With mBJ, we obtain for NbCuO3 (R-3, No. 148) (remark: doubtful) an electron effective mass of 3.05 m_e.

Calculations on TiHf2S6 (P-3m1, No. 164) with PBE+D3(BJ) (remark: doubtful: the gap is so narrow that the bands may be inverted) yield an electron effective mass of 0.83 m_e.